Calculated properties

Task: estimate the CCSD(T)//ωB97X-D3(BJ) result for electron-impact cracking of RuI(CO)₃ gas to Ru(CO)₃⁺ + I + 2e⁻ (remark: not checked against measurements).
Answer: thermochemical threshold E_th(0 K) 9.94 eV

Task: estimate the HSE06 result for hexagonal Zr₂TlC (P6₃/mmc) (r2SCAN-optimized geometry).
Answer: ρλ along the a axis at constant λ 16.3 ×10⁻¹⁶ Ω m², resistivity–mean free path product for transport along c, constant-λ approximation 85.0 ×10⁻¹⁶ Ω m² and resistivity times electron mean free path (same λ for all states, from the directional mean of the conductivity) 22.3 ×10⁻¹⁶ Ω m²